Computed values

Within PBE+D3(BJ), beta-Si3N4 (remark: doubtful: it includes the strain energy of another functional's geometry) is found to have an E − E(Fd-3m) of -80.64 meV atom⁻¹.
MnO2 [#141] was studied in PET-OMat-S (machine-learned potential) (remark: not the ground state), where its E − E(Fd-3m) equals 72.44 meV atom⁻¹.
Within WC, AuO2 [I41/amd] (remark: doubtful: it includes the strain energy of another functional's geometry) is found to have an E − E(Fd-3m) of 16.80 meV atom⁻¹.
TiS2 [#194] was studied in PBE+D3(BJ), where its E − E(Fd-3m) equals 134.8 meV atom⁻¹.
Within LAK, 2H-SnS2 [#164] (remark: doubtful: it includes the strain energy of another functional's geometry) is found to have an E − E(Fd-3m) of 4.95 meV atom⁻¹.